First-principles data

According to WC, Pb3ZrTiRuO9 (No. 38) has a net magnetic moment of 0.13 μB/atom.
At the rev-vdW-DF2 level, vanadium tin tantalum sulfide (VSnTaS6) (No. 8) shows a net magnetic moment of 0.11 μB/atom.
According to DFT-r2SCAN, the V-Fe-Pd compound VFePd4 (No. 65) (remark: doubtful) has a net magnetic moment of 0.00 μB/atom.
According to DFT-r2SCAN, C4H12Cl2CoN20 (No. 104) has a net magnetic moment of 0.03 μB/atom.
At the MN15 level, cobalt tin chloride (CoSnCl6) (No. 148) shows a net magnetic moment of 0.38 μB/atom.
According to DFT-PBEsol, NpRh2Ge2 (I4/mmm) (+0.5% biaxial strain in the (110) plane) has a net magnetic moment of 0.84 μB/atom.
At the DFT-HSE06 level, triuranium octaoxide (U3O8) (No. 65) (biaxially strained by +0.75% in the (010) plane) shows a net magnetic moment of 0.18 μB/atom.
According to TPSSh, sodium molybdenum indium fluoride (NaMoIn2F6) (No. 123) (P4/mmm ordering, 33% unlike pairs) has a net magnetic moment of 0.30 μB/atom.
At the BEEF-vdW level, gadolinium bismuth oxide (Gd2BiO2) (No. 139) (sheared by +4.5% between the [100] and [001] axes) shows a net magnetic moment of 2.79 μB/atom.
According to PBEsol+SOC, the Rh-Ni compound RhNi7 (No. 225) has a net magnetic moment of 0.66 μB/atom.
At the DFT-r2SCAN level, Ti8V3CrIr4 (Pm-3m) shows a net magnetic moment of 0.41 μB/atom.
According to DFT-PBEsol, the Sc-Zr-Ti-Co compound Sc2ZrTiCo4 (No. 123) has a net magnetic moment of 0.25 μB/atom.
According to PBEsol+SOC, the Ti-Ag compound TiAg8 (No. 139) has a net magnetic moment of 0.14 μB/atom.
According to DSH, CaMnWO6 (P312) has a net magnetic moment of 0.33 μB/atom.
At the DFT-HSE06 level, IrCo2PdGa4 (R-3m) shows a net magnetic moment of 0.36 μB/atom.
According to MGGAC, RbCrSnSe4 (P1) (P1 order with 56% unlike pairs) has a net magnetic moment of 0.43 μB/atom.